DFT results

Q: What does HSE06 hybrid DFT give for the B(Si)–Cr(i) pair in diamond cubic Si (charge 0, spin 5/2, about C3v symmetry, nucleus: Cr with 1 B at 2.25 Å and 9 Si at 2.47 to 2.79 Å, part of the defect and with the most spin) (remark: not checked against measurements)?
A: The nuclear quadrupole coupling e²qQ/h of ⁵³Cr is 6.63 MHz and the asymmetry parameter η is 0.00.

Q: What does r2SCAN on HSE06 geometries give for Cr on Ga's site in InGaZnO4 (P2/m) (Ga and Zn ordered in rows, charge 0, spin 3/2, about Cs symmetry, nucleus: Cr with 5 O at 1.90 to 2.04 Å, part of the defect and with the most spin) (remark: not checked against measurements)?
A: The nuclear quadrupole coupling e²qQ/h of ⁵³Cr is -17.0 MHz.